Calculated properties

r2SCAN+U+rVV10 run on TiFe2Cl6 (#12) finished: magnetic moment = 0.0 μB per atom
r2SCAN+rVV10 run on SnEu3O (#221) finished: density = 7.98 g/cm³, energy above competing phases = -86 meV/atom, cohesive energy = 4.50 eV/atom, states at Fermi level = 0.50 per eV per atom
r2SCAN+rVV10 run on CsPSO6 (#11) finished: shear modulus = 25.9 GPa, Young's modulus = 64.5 GPa
hybrid DFT (HSE06) run on Sc2CaO4 (#63) finished: calculated least direct gap = 4.69 eV
PET-OMat, by heating in classical dynamics run on MnCaO3 (#167), temperature: 1600 finished: temperature of its mean structure's first change of symmetry in dynamics under a universal potential = 1050 K
r2SCAN+rVV10 run on Ta2CCl2 (#164) finished: calculated band gap = 0.0 eV
DFT (r2SCAN) run on Ru4Ca3Ge4 (#217) finished: magnetic moment = 0.0 μB per atom
DFT (r2SCAN) run on Cs7Fe4As4Br5 (P4/mmm) finished: volume = 32 Å³ per atom